Simulation summary

Task: estimate the perturbation theory (r2SCAN) result for LiSrBi in Pnma (temperature: 600, bands: hse06, carriers: electrons, doping: 19).
Answer: AMSET input high-frequency relative permittivity 9.9

Q: What does perturbation theory (r2SCAN) give for α-SnSe in Pnma (temperature: 600, bands: hse06, carriers: electrons, doping: 19)?
A: The AMSET input high-frequency relative permittivity is 16.2.